Simulation summary

gas-phase reaction AlCl2(NEtMe) → AlCl2(NHMe) + C2H4
functional: ωB97M(2)//PBE0-D3(BJ)
remark: not checked against measurements
enthalpy of reaction at 298 K: 78.9 kJ mol⁻¹

polar orthorhombic (Pca21) Hf0.5Zr0.5O2 with Sc on 6.25% of the cation sites and compensating vacancies on 1.56% of the O sites, (001) film at -2% biaxial strain, one quasi-random Hf15Zr15Sc2O63 cell, single domain, axis 1 the long one and 3 along the polarization as counted from fluorite
functional: LDA
remark: not checked against measurements
elastic stiffness constant C44: 85 GPa
elastic stiffness constant C55: 97 GPa
elastic stiffness constant C66: 138 GPa

amorphous Ga-Zn oxide (Ga:Zn = 1:2), O atom (bonded to 2 Ga and 1 Zn; 3.08 Å from the defect) at an O vacancy holding one H (charge +1; as H on metal; the missing O was bonded to 2 Ga and 1 Zn; nearest metals Ga at 1.7 Å, Zn at 2.9 Å, Ga at 3.0 Å, Zn at 3.4 Å and Zn at 3.4 Å)
functional: HSE06 on r2SCAN geometries
remark: such values missed their lab check; a learned potential made the glass
¹⁷O QCC (C_Q): -3.76 MHz

Ta(NH2)F2* dissociation to Ta(NH2)F* + F* over ε-TaN(10-11) with N termination
functional: harmonic transition-state theory on r2SCAN+rVV10//rev-vdW-DF2
remark: the same calculation in rev-vdW-DF2 missed its lab check on barriers
log10 of the rate constant of the forward reaction in s⁻¹ at 200 °C: 7.9
log10 of the rate constant of the forward reaction in s⁻¹ at 300 °C: 8.8
log10 of the rate constant of the forward reaction in s⁻¹ at 400 °C: 9.4
lg(k_rev/s⁻¹) at 300 °C, site-normalised, unit coverages: 5.7

gas-phase reaction BMe2F → BMeF + Me
functional: a collision-limit estimate on PBE0-D3(BJ)
remark: not checked against measurements
maximum possible log10 k∞ at 200 °C, k∞ in s⁻¹: -29.0
maximum possible log10 k∞ at 300 °C, k∞ in s⁻¹: -20.6
maximum possible log10 k∞ at 400 °C, k∞ in s⁻¹: -14.8

monoclinic ZrO2 (space group P21/c), As on Zr's site, charge 0, spin 1/2, about C1 symmetry, nucleus: O with 1 As at 1.79 Å and 2 Zr at 2.14 to 2.16 Å, 1.79 Å from the atom with the most spin
functional: r2SCAN on HSE06 geometries
remark: this charge is never the stable one; in a test radical the isotropic part was over 25% off the all-electron value
¹⁷O isotropic hyperfine coupling constant: -2.97 MHz
anisotropic ¹⁷O hyperfine coupling constant b (A∥ = a + 2b): -6.80 MHz

loss of one F atom from adsorbed AlF2 to the Al/Co-terminated CoAl(110) surface, leaving AlF* and F*
functional: rev-vdW-DF2
remark: this method puts whole depositions too far uphill
reaction energy for separately adsorbed reactants and products: 0.54 eV

Pd(CO)2 + CO dissociation channel of the isolated Pd(CO)3 molecule
functional: r2SCAN-D4//ωB97X-D3(BJ)
remark: not checked against measurements
D_0: 0.96 eV